First-principles data

compound & symmetry & case & theory & remark & result & measured \\
\hline
Cs$_3$AgCl$_4$ & Pm-3m, No. 221 & - & MACE-MPA-0 (machine-learned potential) & - & shear modulus (Hill average) 4.78 GPa; Young's modulus (Hill average) 12.63 GPa; highest zone-centre vibration of the computed cell 130.3 cm⁻¹; Poisson's ratio (Hill average) 0.322; longitudinal speed of sound in a polycrystal 2.298 km/s; transverse speed of sound in a polycrystal 1.176 km/s & - \\
(11-20)-oriented CdHg$_2$STe$_2$ surface & P3m1, No. 156 & thickness t = 9.1 Å & hybrid DFT (HSE06) & - & calculated smallest direct gap 1.561 eV & - \\
tetradymite-type Sb2SeTe2 & R-3m & sheet, 2 layers & PBE+D3(BJ) & - & ionization potential 4.71 eV & - \\
WC-type NbN & P-6m2, No. 187 & bismuth atom occupying a niobium lattice site, x_Bi = 5.56% & DFT (PBEsol) & - & lattice constant a 2.952 Å; lattice constant c 2.888 Å; mean distance from the doped site to its 6 nearest neighbours 2.420 Å; change in volume per atom 2.247 % & - \\
rock-salt ScN & Fm-3m & - & DFT (r2SCAN) & - & longitudinal speed of sound in a polycrystal 10.10 km/s; transverse speed of sound in a polycrystal 6.263 km/s; elastic Debye temperature 911.5 K & Debye temperature 721 K \\
WSeTe & P6$_3$mc, No. 186 & molybdenum atom occupying a tungsten lattice site, biaxial ε$_∥$ = -1.5% on (0001), doping level 1/8 & DFT (PBE) & doubtful: it includes the strain energy of another functional's geometry & substitution energy -0.41 eV & - \\
(001)-oriented ordered Zr$_{0.2}$Ti$_{0.8}$N surface & Immm, No. 71 & thickness t = 22.7 Å & DFT (PBEsol) & - & density of states within about 0.2 eV of the Fermi level 0.435 states/eV per atom & - \\
Au & Fm-3m & (001) surface, 12.4 Å film & revPBE+D3(BJ) & - & density of states within about 0.2 eV of the Fermi level 0.273 states/eV per atom & - \\